DFT results

| Formula | Symmetry | Functional | Average layer-to-layer distance [Å] |
|---|---|---|---|
| TiSnS4 | C2/m | PBE+D3(BJ) | 5.579 |
| ordered Zr₀.₅Ti₀.₅Se₂ | P2/m | PBE+D3(BJ) | 5.928 |
| MnFeP₂S₆ | C2 | rev-vdW-DF2 | 6.293 |
| WMoSSe₃ | Cm | r2SCAN+D3(BJ) | 6.461 |
| Ga4SeS3 | Cm | r2SCAN+D3(BJ) | 7.811 |
| ZrSnS₄ | P2/m | r2SCAN+D3(BJ) | 5.894 |
| Mo4S5SeTe2 | Cm | r2SCAN+D3(BJ) | 6.560 |
| MoReS₃Se | Pm | PBE+D3(BJ) | 6.104 |
| BiSb₃Se₄Te₂ | Pm | PBE+D3(BJ) | 9.585 |
| Sn₂BiSb₃Te₈ | Pm | rev-vdW-DF2 | 13.88 |
| SnPtSe₄ | P2/m | r2SCAN+rVV10 | 5.787 |
| ordered WSe₁.₅Te₀.₅ | C2/m | rev-vdW-DF2 | 6.717 |